DFT results

According to optB88-vdW, RbOs2O6 (space group #227) has a magnetic moment of 0.00 μB per atom.